Relaxed structures from a DFT study of the etch step (*N)SiF3 + CHF3(g) → *N(CHF2) + SiF4(g) (CHF3 breaking the last Si-N back bond; once the site has reacted with 2 HF) on amorphous Si3N4 with 4.3 F and 4.3 NH per nm²

They can include metastable forms, forms that only their symmetry keeps from distorting, and reference structures, such as a clean host or a free molecule. Many lattices were held, and may come from another functional. Learned potentials proposed many of the starting structures, and made any amorphous part.

A slab (1 C, 6 F, 21 H, 41 N and 30 Si atoms), relaxed in r2SCAN+rVV10 with the first 39 atoms held:
99
Lattice="10.7284 0 0 0.5929 10.8538 0 0 0 25" pbc="T T F"
H 2.188 4.547 6
H 5.754 2.33 6.18
H 10.494 4.261 6.169
H 3.997 7.335 6.398
H 6.981 8.052 6.418
H 3.483 2.948 6.589
H 6.258 10.457 6.727
H 5.228 4.859 6.786
Si 1.007 4.577 6.898
H 1.956 8.568 7.009
H 10.335 1.802 7.179
N 3.734 6.919 7.282
Si 5.192 1.868 7.478
N 3.711 2.662 7.536
N 8.811 6.255 7.483
H 2.967 10.382 7.474
N 5.474 0.144 7.553
H 8.732 0.884 7.606
H 11.187 8.916 7.608
N 0.959 6.191 7.706
Si 7.428 7.49 7.714
N 8.138 0.096 7.828
Si 4.791 5.75 7.882
Si 2.231 7.385 7.867
N 10.335 8.554 8.019
N 1.193 3.546 8.275
Si 10.277 6.88 8.401
N 3.258 10.443 8.433
Si 10.619 2.415 8.501
N 6.178 6.616 8.522
Si 6.697 0.455 8.707
N 6.376 2.136 8.839
Si 2.889 3.427 8.774
Si 9.291 9.658 8.783
Si 8.696 4.95 8.914
N 7.897 8.588 8.904
N 9.094 3.269 8.985
N 3.942 4.813 9.137
N 2.371 7.853 9.543
N 0.533 1.142 9.588
Si 3.49 9.258 9.638
Si 2.25 0.788 9.653
Si 7.466 3.05 9.802
N 9.793 5.972 9.787
N 7.271 4.746 9.86
N 3.056 2.271 10.017
N 4.994 8.632 10.003
Si 6.659 8.913 10.05
Si 6.443 6.199 10.201
N 9.662 10.437 10.316
N 7.116 10.536 10.349
Si 3.942 5.079 10.827
Si 10.486 0.287 10.915
N 3.413 10.546 10.867
N 7.121 7.553 11.045
Si 1.972 7.059 11.094
N 5.037 6.273 11.23
N 2.304 5.336 11.279
N 7.688 2.533 11.423
Si 10.029 5.799 11.45
Si 8.437 10.324 11.536
Si 3.662 2.451 11.629
N 4.699 3.776 11.59
Si 4.709 7.913 11.599
N 11.111 7.111 11.717
N 10.481 4.145 11.796
N 0.988 9.801 11.767
N 3.056 7.965 12.12
N 4.754 1.261 12.205
N 10.12 1.393 12.177
Si 9.297 2.869 12.196
Si 4.509 10.634 12.227
Si 1.405 4.247 12.33
N 8.976 8.876 12.434
Si 6.441 1.767 12.485
H 5.033 4.071 12.504
N 8.736 6.041 12.547
Si 7.935 7.521 12.515
Si 10.667 8.603 12.486
N 5.446 9.201 12.499
N 2.264 2.783 12.581
N 7.32 0.381 12.875
Si 2.198 9.302 12.892
H 10.715 1.237 12.983
H 8.719 5.452 13.37
H 5.62 9.077 13.492
N 3.281 10.494 13.503
H 2.313 2.507 13.559
F 6.278 2.757 13.725
F 8.922 3.194 13.718
H 7.493 0.017 13.8
F 1.335 4.928 13.784
F 7.044 7.533 13.845
N 0.938 8.705 13.925
H 1.061 7.903 14.532
C 3.486 10.741 14.851
F 2.828 1.246 15.125
F 4.772 10.392 15.243
H 2.78 10.243 15.521
